DFT results

HISS gives a Si dangling bond back-bonded to three N atoms near the Si3N4/GaN(1-100) interface (4.5 Å into the amorphous Si3N4 from interface 1, total charge 0, reaction: Si• + H2 → Si-H + H) (remark: one path at one site in one model; the released atom ends up bonded, not free; not checked against measurements) an energy of the initial state relative to the neutral dangling bond alone and H2 in the gas of 0.49 eV and an energy of the transition state relative to the neutral dangling bond alone and H2 in the gas of 1.02 eV.